[TASK] O vacancy with added N near the interface of amorphous SiO2 on β-Ga2O3(-201), 1.0 Å from interface 1 on the β-Ga2O3 side (remark: one site in one model; a metastable level in HSE06; includes a wider rearrangement of the stack; the same calculation in HSE06 missed its lab check): ε(+2/+1) − E_VBM(β-Ga2O3) = 1.06 eV, ε(+1/0) − E_VBM(β-Ga2O3) = 0.03 eV
[r2SCAN] O vacancy with added N near the interface of amorphous Al2O3 on β-Ga2O3(-201), 0.7 Å into the a-Al2O3 from interface 2 (remark: one site in one model; the glass itself may hold the carrier; includes a wider rearrangement of the stack; an unsure charge correction; the same calculation in HSE06 missed its lab check): ε(+5/+1) − E_VBM(β-Ga2O3) = 0.94 eV, ε(+5/0) − E_VBM(β-Ga2O3) = 0.92 eV